Computed values

At the hybrid DFT (HSE06) level, ZnPb3STe3 (Amm2) shows a formation energy per atom of -0.5 eV atom⁻¹.

According to DFT-PBEsol, PbPt10GeP2 (I4/mmm) has a formation energy per atom of -0.3 eV atom⁻¹.

According to r2SCAN+D3(BJ), Ag2Sb2Se5S (Cm) (remark: doubtful: it includes the strain energy of another functional's geometry) has a formation energy per atom of -0.1 eV atom⁻¹.

At the DFT (LDA) level, NbZrCN (P3m1) (remark: doubtful: it includes the strain energy of another functional's geometry) shows a formation energy per atom of -1.3 eV atom⁻¹.